ωB97M-V//ωB97X-D3(BJ) run on gaseous Ni(SiH2Cl)Cl (remark: a species has a lower, rearranged form) finished: ground-state spin multiplicity = 1
ωB97M-V//ωB97X-D3(BJ) run on gaseous Si(NMe2)2(OMe)⁺, cation of: bis(dimethylamido)(methoxo)silicon finished: ground-state spin multiplicity = 1
ωB97M-V//ωB97X-D3(BJ) run on gaseous SbF⁻, anion of: antimony monofluoride finished: ground-state spin multiplicity = 2
ωB97M-V//ωB97X-D3(BJ) run on gaseous Ga(C5Me5)Me⁺, cation of: methyl(pentamethylcyclopentadienyl)gallium finished: ground-state spin multiplicity = 1
ωB97M-V//ωB97X-D3(BJ) run on gaseous AlH2⁻, anion of: aluminium dihydride finished: ground-state spin multiplicity = 1
ωB97M-V//PBE0-D3(BJ) run on gaseous VBr4 finished: ground-state spin multiplicity = 2
ωB97M-V//ωB97X-D3(BJ) run on gaseous PtS2, name: platinum disulfide (remark: spin-contaminated) finished: ground-state spin multiplicity = 1
ωB97M-V//ωB97X-D3(BJ) run on gaseous RuO2I⁻, anion of: iododioxoruthenium finished: ground-state spin multiplicity = 1
ωB97M-V//PBE0-D3(BJ) run on gaseous SiCl3 finished: ground-state spin multiplicity = 2
ωB97M-V//ωB97X-D3(BJ) run on gaseous RuH2Cl2⁻, anion of: dichlorodihydridoruthenium finished: ground-state spin multiplicity = 2
ωB97M-V//ωB97X-D3(BJ) run on gaseous Ti(C5Me5)(OMe)2⁺, cation of: dimethoxo(pentamethylcyclopentadienyl)titanium finished: ground-state spin multiplicity = 1
ωB97M-V//ωB97X-D3(BJ) run on gaseous AlMe(NCO)⁻, anion of: (isocyanato)(methyl)aluminium finished: ground-state spin multiplicity = 1
ωB97M-V//ωB97X-D3(BJ) run on gaseous Rh(cyclo[CH2CH2CHCHCH2CHCHCH])(acac), acac: acetylacetonate finished: ground-state spin multiplicity = 2
ωB97M-V//ωB97X-D3(BJ) run on gaseous SiH3CH2 finished: ground-state spin multiplicity = 2
ωB97M-V//ωB97X-D3(BJ) run on gaseous OsOF3⁻, anion of: trifluorooxoosmium finished: ground-state spin multiplicity = 1
ωB97M-V//ωB97X-D3(BJ) run on gaseous ZrCp2Cl⁺, cation of: chlorobis(cyclopentadienyl)zirconium finished: ground-state spin multiplicity = 1
ωB97M-V//ωB97X-D3(BJ) run on gaseous Ir(NH3)⁺, cation of: ammineiridium finished: ground-state spin multiplicity = 3
ωB97M-V//ωB97X-D3(BJ) run on gaseous MoCpCl⁺, cation of: chloro(cyclopentadienyl)molybdenum finished: ground-state spin multiplicity = 4
ωB97M-V//ωB97X-D3(BJ) run on gaseous MnI(CO)4⁻, anion of: tetracarbonyliodomanganese finished: ground-state spin multiplicity = 2
ωB97M-V//ωB97X-D3(BJ) run on gaseous Al(O2CH)2⁻, rearranged, anion of: bis(formato)aluminium finished: ground-state spin multiplicity = 1
ωB97M-V//ωB97X-D3(BJ) run on gaseous IrCp(NCMe)⁻, anion of: (acetonitrile)(cyclopentadienyl)iridium finished: ground-state spin multiplicity = 2
ωB97M-V//PBE0-D3(BJ) run on gaseous Ru(MeCp)(dmpd), dmpd: 2,4-dimethylpentadienyl finished: ground-state spin multiplicity = 1
ωB97M-V//ωB97X-D3(BJ) run on gaseous ZrCp(OH)2⁺, cation of: (cyclopentadienyl)dihydroxozirconium finished: ground-state spin multiplicity = 1
ωB97M-V//ωB97X-D3(BJ) run on gaseous TaF2(NH2), name: amidodifluorotantalum finished: ground-state spin multiplicity = 1
ωB97M-V//ωB97X-D3(BJ) run on gaseous RhCl(PF3) finished: ground-state spin multiplicity = 3
ωB97M-V//ωB97X-D3(BJ) run on gaseous AsF2⁻, anion of: arsenic difluoride finished: ground-state spin multiplicity = 1
ωB97M-V//ωB97X-D3(BJ) run on gaseous Co(OMe)⁺, cation of: methoxocobalt finished: ground-state spin multiplicity = 4
ωB97M-V//ωB97X-D3(BJ) run on gaseous Cr(acac)3⁻, anion of: tris(acetylacetonato)chromium (remark: a ground state's spin is unsure) finished: ground-state spin multiplicity = 5
ωB97M-V//ωB97X-D3(BJ) run on gaseous Ir(CH3)F5 finished: ground-state spin multiplicity = 4
ωB97M-V//PBE0-D3(BJ) run on gaseous Ge(Me-amd)2, Me-amd: N,N'-dimethylacetamidinato finished: ground-state spin multiplicity = 1
ωB97M-V//PBE0-D3(BJ) run on gaseous In(dmap), dmap: 1-dimethylamino-2-propoxo finished: ground-state spin multiplicity = 1
ωB97M-V//ωB97X-D3(BJ) run on gaseous RuO(dmbd)(CO)2, dmbd: 2,3-dimethylbutadiene finished: ground-state spin multiplicity = 1